First-principles data

When O at a vacancy of Cu near Cu on Al's site in trigonal Al₃Cu₂ (#164) (one Al(2d) atom replaced) is calculated with DFT-r2SCAN, the displacement of the O atom from the nearest ideal Cu lattice site is 1.48 Å.